DFT results

formula	symmetry	theory	result
VHP2O7	P21	r2SCAN+U	V/N 11.8 Å^3/atom
Cu₄ZnSn intermetallic	F4̄3m	r²SCAN	minimum Cu–Cu interatomic distance 2.43 Å; minimum Cu–Zn interatomic distance 2.86 Å; minimum Cu–Sn interatomic distance 2.87 Å
Fe2NiPt5	Pbam	r²SCAN	density of states at the Fermi energy including spin-orbit interaction 0.57 per eV per atom; cohesive energy Ec including the spin-orbit interaction 5.22 eV atom⁻¹
Hf3Cu6Ga5	Immm	r²SCAN	average volume of hafnium atoms by Bader partitioning 14.7 Å3; average volume of copper atoms by Bader partitioning 13.9 Å3; average volume of gallium atoms by Bader partitioning 15.8 Å3
Ta₂NbW₈ intermetallic	C2/m	r²SCAN	density of states at the Fermi energy including spin-orbit interaction 0.39 per eV per atom; cohesive energy Ec including the spin-orbit interaction 7.54 eV atom⁻¹
RbBa2ReO6	P21/c	HSE	theoretical band gap 3.47 eV
KLu(SeO₄)₂	R3̄	r²SCAN	minimum Se–O interatomic distance 1.61 Å; minimum Lu–O interatomic distance 2.21 Å; minimum K–O interatomic distance 3.04 Å
NaLi2RuF6	R3	r²SCAN	VB1–VB2 splitting in the spin channel of the VBM 0.00 eV; energy distance to the opposite-spin VBM 0.41 eV
SrCaSiS₄	Ama2	r²SCAN	density ρ 2.76 g/cm^3
BaBi₂B₄O₁₀	P2₁/c	r²SCAN	elastic stiffness constant C11 237 GPa; elastic stiffness constant C12 67.6 GPa; elastic stiffness constant C13 53.1 GPa; elastic stiffness constant C22 186 GPa; elastic stiffness constant C23 33.6 GPa; elastic stiffness constant C33 96.5 GPa
Li3YBi2Se6	C2/m	r2SCAN with spin–orbit coupling	spin-orbit-induced spin splitting in the valence band 0.00 meV; linear-in-k valence-band spin-splitting parameter 0.00 eV Å; conduction-band spin splitting 0.00 meV; conduction band spin splitting parameter αc 0.00 eV Å
MnFe₂Rh intermetallic	I4̄m2	r²SCAN	average volume of manganese atoms by Bader partitioning 10.9 Å3; average volume of iron atoms by Bader partitioning 11.8 Å3; average volume of rhodium atoms by Bader partitioning 17.3 Å3